First-principles data

Compound  Symmetry  System  Functional  Remark  Result
Ta3Mo3C4  P4mm, tetragonal  (1 1 0) face, 8.8 Å thick layer  PET-OMat-S (machine-learned potential)  -  surface energy σ 1.46 J/m^2
MgCd3Hg2Te6  P3m1  neutral Te vacancy (next to 4 Hg), 36-atom cell  DSH  -  computed largest E_g near the Fermi energy 1.009 eV; computed energy separation between the highest filled and lowest empty states 1.009 eV
Co2BiO6  P-31m  -  PBEsol+DMFT  -  maximum dynamically screened moment of a d shell in the paramagnetic state 0.483 Bohr magnetons; highest instantaneous on-site magnetic moment of the d electrons 1.457 Bohr magnetons
MgZnTe2  I-42d  (110) surface, 20.0 Å film  HSE06  -  computed energy band gap 2.85 eV
ordered Hf0.75Zr0.25C  P4/mmm, tetragonal  (1 1 0) face, 6.9 Å thick layer  HISS  -  computed energy band gap 0.00 eV
Sn5Te6  C2/m  -  MACE-MPA-0 (machine-learned potential)  -  lowest zone-centre optic mode frequency (negative when imaginary) 21.89 cm-1
Sc6AlN7  C2/m, monoclinic  neutral nitrogen-site vacancy (VN) (site 3 of 4), relative to the pure elements, supercell of 42 atoms  r2SCAN  -  formation enthalpy 4.11 eV
Ta2SnTe6  C2/m, monoclinic  -  optB86b-vdW  -  near-Fermi-level density of states (DOS, window half-width ≈ 0.4 eV) 0.504 states/eV per atom
RhPt4  R-3m  (10-11) surface, 4.8 Å film  PET-OMAD-S (machine-learned potential)  -  surface energy σ 1.99 J/m^2
Fe3Co2Ga  C2/m, monoclinic  -  PBEsol  -  computed energy band gap 0.00 eV
Au3In2Bi  Cmcm, orthorhombic  (0 1 0) face, 7.7 Å thick layer  PBEsol  -  E_vac − E_F 4.10 eV
La5NS4  R-3m, rhombohedral  (1 0 0) face, 13.6 Å thick layer  BLYP  -  near-Fermi-level density of states (DOS, window half-width ≈ 0.2 eV) 0.594 states/eV per atom
ordered InP0.5Sb0.5  C2, monoclinic  (1 0 0) face, 4.4 Å thick layer  HSEsol  doubtful: the k-mesh, or the interpolation on it, may be too coarse  computed energy band gap 2.16 eV
CdZnO2  Cmc21  -  r2SCAN  -  computed energy band gap 0.35 eV
Ti3IrRhIn3  P3, trigonal  substitutional ruthenium impurity at the rhodium site (RuRh), 1 in every 6 substituted  PET-OMat-S (machine-learned potential)  -  energy of substitution 0.54 eV
Mo4Al3  I4/mmm, tetragonal  substitutional lead impurity at the aluminum site (PbAl) (next to 8 Al and 6 Mo), 1 in every 15 substituted  r2SCAN+SOC  -  near-Fermi-level density of states (DOS, window half-width ≈ 0.4 eV) 0.478 states/eV per atom
hexagonal delafossite ScCuO2  -  substitutional iron impurity at the copper site (FeCu), 1 in every 8 substituted  r2SCAN  -  a-axis length 3.217 angstrom; c 11.37 angstrom; mean dopant-site bond length (CN = 2) 1.826 angstrom; relative change in volume per atom 0.195 %
In7NP6  Cm, monoclinic  substitutional silicon impurity at the indium site (SiIn) (site 3 of 7), 1 in every 21 substituted  LDA  doubtful: it includes the strain energy of another functional's geometry  energy of substitution 0.37 eV
Mg2C3  Pnnm, orthorhombic  (1 0 0) face, 13.2 Å thick layer  PBEsol  -  VBM depth below vacuum 4.83 eV
HfAsP  P4/nmm  (100) surface, 3.6 Å film  r2SCAN  -  surface energy σ 0.79 J/m^2
TiRu3Al2  Cmmm  (010) surface, 12.7 Å film  HSE06  doubtful: it includes the strain energy of another functional's geometry  surface energy σ 2.32 J/m^2
InGa2N2As  P3m1  -  SevenNet-l3i5 (machine-learned potential)  without LO-TO splitting  highest-frequency Γ mode without LO–TO splitting 515 cm-1
KCaAs  P4/nmm, tetragonal  (1 0 0) face, 12.7 Å thick layer  LDA  -  electron affinity 2.87 eV
CaHF  Pmc21, orthorhombic  -  N12  -  atomic volume 11.8 Å3/atom
CsNaPtAs2  Cmcm  (100) surface, 10.2 Å film  AM05  -  electron affinity 0.99 eV
Mo4InGeC2  P-6m2  (11-20) surface, 7.8 Å film  LDA  doubtful: it includes the strain energy of another functional's geometry  surface energy σ 2.48 J/m^2
Zr2Nb  P4/nmm  (001) surface, 11.3 Å film  r2SCAN  -  near-Fermi-level density of states (DOS, window half-width ≈ 0.2 eV) 1.427 states/eV per atom
M-YTaO4  C2/c, monoclinic  substitutional scandium impurity at the tantalum site (ScTa), 1 in every 4 substituted  r2SCAN  -  energy of substitution 4.03 eV
FrRbCu2Te2  Cm  -  r2SCAN+rVV10  doubtful  hole effective mass (harmonic mean over directions) 0.445 m₀
β-cristobalite SiO2  I-42d, tetragonal  substitutional chromium impurity at the silicon site (CrSi), 1 in every 16 substituted  r2SCAN  -  net magnetic moment of the simulation cell (spin only) 2 Bohr magnetons; maximum local spin moment 1.609 Bohr magnetons
Pt7Pd  Fm-3m, cubic  substitutional silver impurity at the platinum site (AgPt) (next to 12 Pt), 1 in every 28 substituted  PBEsol  -  near-Fermi-level density of states (DOS, window half-width ≈ 0.4 eV) 1.491 states/eV per atom
delafossite CuInO2  -  -  r2SCAN50  -  computed largest E_g near the Fermi energy 4.876 eV; computed energy separation between the highest filled and lowest empty states 4.876 eV